DFT results

According to PET-OMat-S (machine-learned potential), trigonal Sn4Cd3HgS8 in P-3m1, #164 has a compression modulus of 18 GPa.

According to PET-OMat-S (machine-learned potential), tetragonal WMo8 in I4/mmm, #139 has a compression modulus of 252 GPa.

At the MACE-MPA-0+D3(BJ) (machine-learned potential) level, rhombohedral SrLaAsS in R3m, #160 shows a compression modulus of 57 GPa.

According to GGA-PBEsol, tetragonal Nb8V in I4/mmm, #139 has a compression modulus of 182 GPa.

At the PET-OMat-S (machine-learned potential) level, monoclinic Zr2VTe4 in C2/m, #12 shows a compression modulus of 56 GPa.

According to r²SCAN, tetragonal Cs2AgPbBrCl5 in I4, #79 has a compression modulus of 30 GPa.

At the GGA-PBEsol level, tetragonal Y6Cu4AgAu in I4/mmm, #139 shows a compression modulus of 81 GPa.

According to MACE-MPA-0 (machine-learned potential), rhombohedral TlInB2O6 in R-3, #148 has a compression modulus of 132 GPa.

At the GGA-PBEsol level, rhombohedral Zr3NO in R-3, #148 shows a compression modulus of 200 GPa.

At the PET-OMat-S (machine-learned potential) level, CaY2Au2CuIn3 in Amm2 shows a compression modulus of 69 GPa.

According to rigid-ion Morse (force field), SrMg3ZnO5 in Cm has a compression modulus of 103 GPa.

According to r²SCAN, tetragonal La4Al2O in I4/mmm, #139 has a compression modulus of 54 GPa.